At the r2SCAN+U level, YCuO3 [Pnma] shows a crystallographic density Dx of 5.89 g/cm^3 and an E_hull (compound itself excluded from the hull) of 63 meV/atom. At the Boltzmann equation in r2SCAN level, Pb8NiSi6O21 [R-3c] (temperature: 300) shows a r2SCAN average phonon linewidth-to-frequency ratio at 300 K of 6.4 % and a relative coherence contribution to the lattice thermal conductivity at 300 K (r2SCAN) of 56 %. At the r²SCAN level, Ti4SiC2O [P6_3/mmc] shows a ΔHf of -1.43 eV/atom. According to r2SCAN+rVV10, K3LiCuSiAs3 [P2_1/m] has a magnetic moment of 0.00 μB per atom. At the ensemble Monte Carlo (on r2SCAN's valleys corrected by HSE06) level, Zn5GeAs2S4 [P-4m2] (bands: hse06, direction: fastest, kelvin: 300, field: 100, length: 50) shows a peak drift velocity vp of electrons of 1.53 10⁷ cm/s, a field E at which electron vd reaches 90% of v_max of 25 kV/cm and an electron mobility parallel to the electric field (Monte Carlo) of 950 cm²/Vs. According to r²SCAN, La9BiP6S2 [R-3] has a calculated E_gap of 0.00 eV. At the r²SCAN level, MgPd3O7 [R-3] shows an incompressibility of 96 GPa. At the r²SCAN level, BaPd2CdSn [P4/nmm] shows a cell volume per atom of 24.6 A^3/atom. At the HSE level, LaHfSi4C2N5 [Cmc2_1] shows a calculated smallest direct gap of 2.02 eV. According to r2SCAN+U, FeInO3 [Pnma] has a ΔHf of -1.76 eV/atom. According to r2SCAN+DMFT at 600 K with no U on the anions, BaVO3 [P6_3/mmc] (double counting: following, bands: r2scan, kelvin: 600, wavelength: 5000) has a PM-phase bandgap Eg in the DMFT calculation of optical spectra of 0.0 eV, a reflectivity at 5000 nm (DMFT) of 83 %, a DMFT absorption coefficient at 5000 nm of 20.7 per μm, an optical spectral weight ratio SW_DMFT/SW_band (0.5 eV cutoff) of 78 %, a share of incident solar energy absorbed by a flat surface in DMFT of 77 % and a DMFT luminous transmittance of a 10 nm thick metallic film of 90 %. At the HSE level, ScAlRhTa3O6F12 [P3] shows a calculated E_gap of 4.54 eV.